Crystal	Space group	Functional	Remark	Result
CuCoSc2O5	P3m1	r2SCAN+U	the magnetic order is undecided	largest local moment 1.73 Bohr magnetons; μ0M 0.00 T
LaTmMn2C2	P-4m2	r2SCAN	4f moments left out	largest local moment 2.85 Bohr magnetons; μ0M 0.00 T; magnitude of the spin polarization at the Fermi level 0.00 %; energy gain of the FM state over the most stable alternative spin configuration -112 meV per magnetic atom
Mg2ZrV2O6	Pnma	r2SCAN+U	-	largest local moment 2.11 Bohr magnetons; μ0M 0.00 T; energy gain of the FM state over the most stable alternative spin configuration -188 meV per magnetic atom
WMn2B2C	Cmmm	r2SCAN	-	largest local moment 1.88 Bohr magnetons; μ0M 0.00 T; magnitude of the spin polarization at the Fermi level 0.00 %; energy gain of the FM state over the most stable alternative spin configuration -93 meV per magnetic atom